DFT results

Au6 Sc1 Zr2 [C2/m]
functional: r²SCAN+SOC
remark: doubtful: it includes the strain energy of another functional's geometry
E$_f$: -0.7 eV/atom

Rh4 Y3 Zr1 [P4/mmm], neutral yttrium monovacancy (14-fold site), 32-atom host supercell, chemical potentials taken from the elemental phases
functional: r²SCAN+SOC
remark: doubtful: it includes the strain energy of another functional's geometry
defect formation energy: 3.2 eV